Computed values

| Crystal | Space group | Case | Functional | Remark | Result |
|---|---|---|---|---|---|
| MnCoPtGa | F-43m | (110) surface, 8.4 Å film | PET-OMat-S (machine-learned potential) | - | surface energy per unit area 1.6 J m-2 |
| monoclinic Sr₂MgTeO₆ | C2/m | point defect Cl_O (5-fold site), 1 in 24 | DFT (PBEsol) | - | ΔE_sub 3.7 eV |
| TiZn6 | R-3m | (0001) surface, 20.7 Å film | DFT (r2SCAN) | - | surface energy per unit area 1.2 J m-2 |
| monoclinic Cs₂SrSn₂Se₄(010) | C2/m | 8.5 Å film | r²SCAN+D3(BJ)-ATM | doubtful: the cells may differ in a second way, such as a distortion that only some of them made, so their differences needn't come from the stated change | surface energy per unit area 0.4 J m-2 |